Computed values

| Formula | Space group | Method | Remark | Surface energy γ [J/m2] |
|---|---|---|---|---|
| (100) tetragonal Tc₄Ti₄Sr₇BaO₂₄ surface | P4/mmm, tetragonal | r²SCAN | may be polar | 1.8 |